DFT results

C on O's site next to Nb on Hf's site in monoclinic HfO2 (P21/c) (charge -2, spin 1/2, on the O site with 4 Hf at a mean 2.20 Å, about C1 symmetry, nucleus: Hf with 6 O at 2.08 to 2.29 Å and 1 C at 2.17 Å, 3.88 Å from the atom with the most spin) was studied in PBEsol on HSE06 geometries, where its spin density integrated over the atom's Voronoi cell equals 0.025 electrons. Within r²SCAN on HSE06 geometries, Rh_Sn in rutile SnO2 (charge 0, spin 1/2, about D2h symmetry, nucleus: Sn with 6 O at 2.06 to 2.07 Å, 3.18 Å from the atom with the most spin, mean of 2 alike) is found to have a spin density integrated over the atom's Voronoi cell of -0.001 electrons. Within HSE06, Au on Si's site next to interstitial vanadium (V, which isn't a vacancy) in diamond cubic Si (Fd-3m) (charge 0, spin 1, about C3v symmetry, nucleus: Si with 4 Si at 2.36 to 2.42 Å and 1 V at 2.74 Å, 2.74 Å from the atom with the most spin, mean of 3 alike) is found to have a spin density integrated over the atom's Voronoi cell of 0.064 electrons, a N_p↑ − N_p↓ in the atom's PAW sphere of 0.016 electrons and a d-projected spin magnetization within the atom's PAW sphere of 0.002 electrons. Ir_Si in 4H-SiC (4H polytype, charge -1, spin 1, on the hexagonal site of Si, about Cs symmetry, nucleus: Si with 4 C at 1.85 to 1.90 Å, 3.08 Å from the atom with the most spin, mean of 2 alike) was studied in DD-PBE0 on HSE06 geometries (remark: the ground state is unsure), where its spin density integrated over the atom's Voronoi cell equals 0.040 electrons. A nearest-neighbor Cl_O–F_i pair in monoclinic ZrO2 (P21/c) (charge -1, spin 1/2, on the O site with 3 Zr at a mean 2.09 Å, about C1 symmetry, nucleus: Zr with 6 O at 2.12 to 2.30 Å and 1 Cl at 2.48 Å, with the most spin) was studied in HSE06, where its spin density integrated over the atom's Voronoi cell equals 0.442 electrons, its s-orbital spin population in the atom's PAW sphere equals 0.035 electrons, its N_p↑ − N_p↓ in the atom's PAW sphere equals -0.001 electrons and its d-projected spin magnetization within the atom's PAW sphere equals 0.329 electrons. Within HSE06, a nearest-neighbor La_Zr–W_Hf pair in HfZrO4 (Pc) (polar orthorhombic phase, Hf and Zr in alternate (001) planes, charge 0, spin 1/2, about C1 symmetry, nucleus: La with 8 O at 2.29 to 2.89 Å, part of the defect, 3.74 Å from the atom with the most spin) is found to have a spin density integrated over the atom's Voronoi cell of 0.000 electrons. Within DD-PBE0 on HSE06 geometries, Hf_Ga in 3C-GaP (charge -1, spin 1, about C3v symmetry, nucleus: Ga with 4 P at 2.34 to 2.37 Å, 3.91 Å from the atom with the most spin, mean of 3 alike) is found to have a spin density integrated over the atom's Voronoi cell of 0.023 electrons.